DFT results

Crystal & Symmetry & System & Method & Remark & Result \\
\hline
titanium (Ti) & P6_3/mmc, hexagonal & one hydrogen atom captured by a single vacancy, H adjacent to 5 Ti & r2SCAN & - & binding energy of interstitial H to the vacancy (positive if they attract, without zero-point energy) 0.28 eV; binding energy of interstitial H to the vacancy (positive if they attract, with zero-point energy) 0.27 eV \\
amorphous In-Ga-Zn-O (In:Ga:Zn = 10:1:1) & - & O atom (bonded to 4 In; 3.74 Å from the defect) at an O vacancy holding two H (charge +2; as one H on metal and a hydroxyl; the missing O was bonded to 3 In; nearest metals In at 1.8 Å, In at 2.3 Å, In at 2.3 Å, In at 3.2 Å and In at 3.6 Å) & HSE06 on r²SCAN geometries & such values missed their lab check; a learned potential made the glass & quadrupole coupling C_Q of ¹⁷O 2.86 MHz \\